Simulation summary

Q: What does r²SCAN + spin-orbit coupling give for AgTaS3 [Cmcm] (remark: The undoped crystal's own electrons and holes change the coefficient by 10 μV/K or more up to 10¹⁹ per cm³ at 300 K, up to 10²⁰ at 600 K and up to 10²⁰ at 900 K, and the second set's often at heavier doping and lower temperature too. Those values hang on the gap, and on giving electrons and holes the same relaxation time. r2SCAN usually makes a gap too narrow. HSE06 gives these bands a gap of 0.41 eV)?
A: The undoped Seebeck coefficient (300 K) is 30 μV/K, the undoped Seebeck coefficient (600 K) is 28 μV/K and the undoped Seebeck coefficient (900 K) is 27 μV/K.